Relaxed structures from a DFT study of B on Si's site next to La on Hf's site in HfSiO4 (I41/amd)

They can include metastable forms, forms that only their symmetry keeps from distorting, and reference structures, such as a clean host or a free molecule. Many lattices were held, and may come from another functional. Learned potentials proposed many of the starting structures, and made any amorphous part.

A supercell with the defect (1 B, 15 Hf, 1 La, 64 O and 15 Si atoms, charge -1, net moment 1 μB), relaxed in r2SCAN:
96
Lattice="-6.5812 -6.5812 -5.9708 -6.5812 6.5812 5.9708 -6.5812 6.5812 -5.9708" pbc="T T T"
O -13.147 0.43 -10.771
Si -13.152 1.645 -9.694
O -14.358 1.645 -8.625
O -11.923 1.645 -8.64
Hf -9.876 1.645 -8.182
O -9.866 -2.869 -7.816
O -9.878 -0.443 -7.787
O -16.446 3.719 -7.806
O -9.878 3.733 -7.786
O -13.142 3.628 -7.16
Si -9.874 -1.669 -6.721
Hf -13.163 1.645 -6.698
Si -16.445 4.937 -6.729
Si -9.874 4.96 -6.721
O -11.083 1.645 -6.295
O -8.658 1.646 -6.279
O -8.656 -1.662 -5.651
O -17.662 4.937 -5.652
O -8.655 4.952 -5.65
O -11.085 -1.668 -5.639
O -15.24 4.923 -5.635
O -11.085 4.958 -5.638
Hf -6.58 -1.649 -5.237
Si -9.875 1.645 -5.206
Hf -13.164 4.92 -5.209
Hf -6.58 4.94 -5.237
O -6.566 -3.721 -4.8
O -13.175 0.434 -4.779
O -6.569 0.419 -4.846
O -13.175 2.857 -4.779
O -6.569 2.872 -4.846
O -13.154 6.936 -4.617
O -9.898 0.412 -4.154
O -9.897 2.879 -4.154
O -9.844 7.083 -4.163
O -16.46 7.012 -4.136
Hf -9.87 -1.709 -3.754
Si -6.568 1.645 -3.786
Hf -9.871 5 -3.754
Si -13.159 1.645 -3.702
Hf -16.447 4.937 -3.739
Si -13.164 8.227 -3.651
O -7.789 -1.689 -3.337
O -5.363 -1.664 -3.329
O -14.384 4.893 -3.3
O -11.936 4.894 -3.301
O -7.789 4.979 -3.337
O -5.363 4.955 -3.329
O -7.828 1.645 -2.794
O -5.263 1.645 -2.823
O -14.374 1.646 -2.603
O -11.95 1.646 -2.631
O -14.394 8.227 -2.597
O -11.95 8.227 -2.584
Si -6.58 -1.739 -2.255
Hf -3.267 1.646 -2.29
Si -6.581 5.029 -2.255
Hf -9.858 8.227 -2.298
Hf -9.856 1.646 -2.25
Si -13.159 4.922 -2.239
O -9.86 -0.436 -1.834
O -3.285 -0.422 -1.845
O -9.861 3.728 -1.834
O -9.865 6.153 -1.836
O -13.164 6.139 -1.17
O -6.561 6.244 -1.189
O -13.164 10.314 -1.17
O -6.598 -0.604 -1.127
O -13.169 3.715 -1.149
O -6.599 3.894 -1.127
Si -9.864 4.936 -0.758
Hf -13.167 1.645 -0.711
La -6.467 1.645 -0.706
Hf -13.153 8.227 -0.74
O -8.782 1.648 -0.364
O -8.647 8.227 -0.351
O -11.159 1.646 -0.3
O -4.083 1.646 -0.266
O -11.084 8.226 -0.313
O -2.049 1.646 -0.073
O -11.081 4.936 0.319
O -8.659 4.95 0.335
Si -9.852 8.227 0.725
Si -9.929 1.646 0.757
Hf -6.583 4.952 0.762
B -3.165 1.646 0.904
O -6.573 2.936 1.354
O -3.262 2.79 1.808
O -9.879 2.861 1.836
O -9.813 7.008 1.8
O -9.813 9.445 1.8
Hf -9.866 4.935 2.232
O -7.803 4.978 2.671
O -5.355 4.978 2.669
Si -6.577 4.95 3.732
O -6.588 6.157 4.821

A supercell with the defect (1 B, 15 Hf, 1 La, 64 O and 15 Si atoms, charge -1, net moment 1 μB), relaxed in HSE06:
96
Lattice="-6.5812 -6.5812 -5.9708 -6.5812 6.5812 5.9708 -6.5812 6.5812 -5.9708" pbc="T T T"
O -13.145 0.433 -10.773
Si -13.15 1.645 -9.694
O -14.355 1.645 -8.624
O -11.925 1.645 -8.637
Hf -9.877 1.645 -8.181
O -9.867 -2.867 -7.821
O -9.877 -0.446 -7.788
O -16.445 3.722 -7.808
O -9.877 3.737 -7.788
O -13.145 3.629 -7.158
Si -9.873 -1.671 -6.721
Hf -13.164 1.646 -6.699
Si -16.444 4.937 -6.729
Si -9.873 4.962 -6.721
O -11.08 1.646 -6.296
O -8.661 1.646 -6.282
O -11.081 -1.669 -5.635
O -8.658 -1.665 -5.648
O -17.659 4.937 -5.649
O -15.241 4.925 -5.634
O -11.081 4.96 -5.636
O -8.658 4.957 -5.648
Hf -6.579 -1.651 -5.237
Si -9.874 1.646 -5.206
Hf -13.162 4.921 -5.208
Hf -6.579 4.942 -5.237
O -6.564 -3.723 -4.802
O -13.176 0.436 -4.779
O -6.569 0.422 -4.848
O -13.176 2.854 -4.779
O -6.569 2.869 -4.848
O -13.154 6.941 -4.623
O -9.895 0.415 -4.152
O -9.895 2.876 -4.152
O -9.848 7.086 -4.155
O -16.461 7.014 -4.134
Hf -9.87 -1.709 -3.753
Si -6.57 1.645 -3.786
Hf -9.87 5 -3.753
Si -13.162 1.645 -3.701
Hf -16.447 4.939 -3.739
Si -13.164 8.226 -3.652
O -7.786 -1.688 -3.337
O -5.366 -1.666 -3.331
O -14.382 4.897 -3.302
O -11.939 4.898 -3.304
O -7.786 4.981 -3.338
O -5.365 4.958 -3.332
O -7.826 1.645 -2.791
O -5.269 1.645 -2.817
O -14.374 1.644 -2.599
O -11.954 1.645 -2.63
O -14.391 8.226 -2.595
O -11.955 8.226 -2.581
Si -6.579 -1.739 -2.254
Hf -9.854 1.645 -2.251
Hf -3.273 1.645 -2.303
Si -6.579 5.031 -2.254
Hf -9.858 8.227 -2.3
Si -13.159 4.923 -2.239
O -3.286 -0.424 -1.851
O -9.862 -0.439 -1.836
O -9.861 3.729 -1.836
O -9.864 6.149 -1.837
O -13.164 6.136 -1.166
O -6.564 6.243 -1.187
O -13.164 10.318 -1.167
O -6.589 -0.606 -1.125
O -13.169 3.717 -1.148
O -6.589 3.897 -1.126
Si -9.863 4.934 -0.758
Hf -13.159 1.646 -0.711
La -6.474 1.646 -0.706
Hf -13.153 8.227 -0.741
O -8.787 1.645 -0.367
O -8.649 8.227 -0.353
O -11.16 1.646 -0.3
O -4.057 1.644 -0.271
O -11.083 8.227 -0.318
O -2.051 1.647 -0.054
O -11.078 4.934 0.322
O -8.66 4.946 0.337
Si -9.853 8.227 0.721
Si -9.93 1.645 0.756
Hf -6.581 4.951 0.763
B -3.163 1.645 0.914
O -6.572 2.931 1.348
O -3.268 2.786 1.816
O -9.879 2.858 1.837
O -9.818 7.011 1.799
O -9.817 9.443 1.799
Hf -9.866 4.933 2.231
O -7.801 4.976 2.669
O -5.358 4.976 2.667
Si -6.578 4.95 3.732
O -6.587 6.155 4.823

A supercell with the defect (1 B, 15 Hf, 1 La, 64 O and 15 Si atoms, charge -1, net moment 1 μB), relaxed in PBEsol:
96
Lattice="-6.5812 -6.5812 -5.9708 -6.5812 6.5812 5.9708 -6.5812 6.5812 -5.9708" pbc="T T T"
O -13.146 0.428 -10.78
Si -13.151 1.645 -9.692
O -14.359 1.645 -8.614
O -11.921 1.646 -8.629
Hf -9.874 1.646 -8.182
O -9.868 -2.869 -7.821
O -9.878 -0.438 -7.797
O -16.446 3.714 -7.82
O -9.878 3.73 -7.797
O -13.141 3.63 -7.148
Si -9.875 -1.665 -6.72
Hf -13.163 1.646 -6.696
Si -16.445 4.934 -6.731
Si -9.874 4.956 -6.72
O -11.083 1.646 -6.302
O -8.653 1.645 -6.287
O -11.089 -1.663 -5.63
O -8.653 -1.657 -5.642
O -17.664 4.934 -5.642
O -15.238 4.918 -5.627
O -8.653 4.948 -5.642
O -11.089 4.955 -5.63
Hf -6.579 -1.647 -5.237
Si -9.872 1.646 -5.204
Hf -13.165 4.921 -5.21
Hf -6.579 4.938 -5.237
O -6.566 0.417 -4.851
O -6.566 2.874 -4.851
O -6.566 -3.718 -4.809
O -13.174 0.432 -4.789
O -13.174 2.859 -4.788
O -13.16 6.932 -4.628
O -9.84 7.082 -4.171
O -9.894 0.409 -4.142
O -9.894 2.882 -4.142
O -16.457 7.008 -4.127
Hf -9.871 -1.713 -3.757
Si -6.563 1.646 -3.782
Hf -9.871 5.005 -3.757
Si -13.158 1.645 -3.703
Hf -16.447 4.934 -3.738
Si -13.166 8.226 -3.655
O -7.792 -1.688 -3.347
O -5.362 -1.662 -3.337
O -14.387 4.893 -3.308
O -11.934 4.896 -3.312
O -7.792 4.98 -3.347
O -5.361 4.954 -3.338
O -7.826 1.646 -2.778
O -5.258 1.646 -2.804
O -14.376 1.645 -2.596
O -11.948 1.645 -2.621
O -14.395 8.226 -2.588
O -11.947 8.226 -2.581
Si -6.582 -1.735 -2.254
Hf -9.859 1.645 -2.251
Hf -3.263 1.646 -2.266
Si -6.581 5.027 -2.254
Hf -9.858 8.227 -2.305
Si -13.158 4.923 -2.239
O -3.287 -0.421 -1.85
O -9.861 -0.436 -1.844
O -9.861 3.727 -1.845
O -9.864 6.158 -1.848
O -13.163 6.143 -1.16
O -6.559 6.242 -1.178
O -13.163 10.31 -1.161
O -6.604 -0.594 -1.119
O -13.169 3.714 -1.14
O -6.603 3.885 -1.12
Si -9.863 4.937 -0.76
Hf -13.182 1.645 -0.707
La -6.466 1.645 -0.705
Hf -13.151 8.227 -0.74
O -8.775 1.645 -0.374
O -8.646 8.227 -0.358
O -11.157 1.645 -0.312
O -4.122 1.645 -0.262
O -11.086 8.227 -0.324
O -2.056 1.646 -0.104
O -11.083 4.937 0.328
O -8.657 4.953 0.343
Si -9.853 8.227 0.729
Si -9.927 1.645 0.759
Hf -6.584 4.951 0.761
B -3.171 1.646 0.884
O -6.579 2.94 1.343
O -3.26 2.79 1.8
O -9.876 2.863 1.844
O -9.815 7.006 1.815
O -9.815 9.447 1.815
Hf -9.866 4.938 2.233
O -7.806 4.979 2.663
O -5.353 4.977 2.659
Si -6.577 4.949 3.731
O -6.587 6.158 4.831

A supercell with the defect (1 B, 15 Hf, 1 La, 64 O and 15 Si atoms, charge -1, net moment 1 μB), relaxed in RPBE:
96
Lattice="-6.5812 -6.5812 -5.9708 -6.5812 6.5812 5.9708 -6.5812 6.5812 -5.9708" pbc="T T T"
O -13.144 0.424 -10.77
Si -13.15 1.645 -9.692
O -14.362 1.645 -8.624
O -11.916 1.646 -8.639
Hf -9.874 1.646 -8.181
O -9.869 -2.873 -7.811
O -9.88 -0.435 -7.786
O -16.448 3.711 -7.808
O -9.88 3.726 -7.786
O -13.138 3.631 -7.157
Si -9.876 -1.665 -6.72
Hf -13.162 1.645 -6.696
Si -16.446 4.935 -6.73
Si -9.876 4.957 -6.72
O -11.087 1.646 -6.291
O -8.65 1.645 -6.277
O -8.651 -1.657 -5.652
O -17.669 4.935 -5.652
O -8.651 4.948 -5.653
O -11.094 -1.669 -5.641
O -15.236 4.918 -5.636
O -11.094 4.96 -5.641
Hf -6.581 -1.647 -5.237
Si -9.872 1.646 -5.203
Hf -13.167 4.922 -5.211
Hf -6.58 4.938 -5.238
O -6.563 -3.715 -4.8
O -13.174 0.428 -4.78
O -6.567 0.414 -4.84
O -13.174 2.862 -4.779
O -6.568 2.877 -4.84
O -13.157 6.932 -4.623
O -9.893 0.405 -4.152
O -9.893 2.886 -4.152
O -9.844 7.079 -4.177
O -16.453 7.005 -4.137
Hf -9.872 -1.714 -3.757
Si -6.562 1.646 -3.779
Hf -9.872 5.005 -3.756
Si -13.155 1.645 -3.703
Hf -16.449 4.934 -3.738
Si -13.165 8.226 -3.656
O -7.797 -1.69 -3.338
O -5.359 -1.656 -3.327
O -14.392 4.894 -3.298
O -11.931 4.893 -3.301
O -5.359 4.947 -3.327
O -7.796 4.981 -3.339
O -7.825 1.646 -2.782
O -5.255 1.646 -2.811
O -14.375 1.645 -2.604
O -11.941 1.645 -2.631
O -14.399 8.226 -2.6
O -11.944 8.226 -2.59
Si -6.584 -1.732 -2.254
Hf -3.261 1.646 -2.269
Si -6.584 5.023 -2.255
Hf -9.858 8.227 -2.304
Hf -9.852 1.645 -2.248
Si -13.159 4.923 -2.239
O -9.858 -0.432 -1.834
O -3.289 -0.416 -1.84
O -9.858 3.723 -1.834
O -9.867 6.161 -1.837
O -13.164 6.147 -1.171
O -6.556 6.241 -1.187
O -13.164 10.306 -1.171
O -6.615 -0.585 -1.131
O -13.169 3.71 -1.15
O -6.614 3.876 -1.131
Si -9.864 4.937 -0.76
Hf -13.176 1.645 -0.709
La -6.457 1.645 -0.704
Hf -13.151 8.227 -0.74
O -8.76 1.646 -0.361
O -8.642 8.227 -0.35
O -11.153 1.645 -0.304
O -4.125 1.645 -0.256
O -11.089 8.227 -0.313
O -2.054 1.646 -0.097
O -11.088 4.936 0.318
O -8.655 4.953 0.334
Si -9.852 8.227 0.729
Si -9.92 1.645 0.758
Hf -6.586 4.949 0.759
B -3.172 1.646 0.885
O -6.575 2.94 1.348
O -3.263 2.794 1.794
O -9.873 2.867 1.834
O -9.812 7.003 1.804
O -9.812 9.45 1.804
Hf -9.868 4.938 2.232
O -7.811 4.979 2.673
O -5.35 4.98 2.669
Si -6.578 4.949 3.731
O -6.588 6.162 4.821
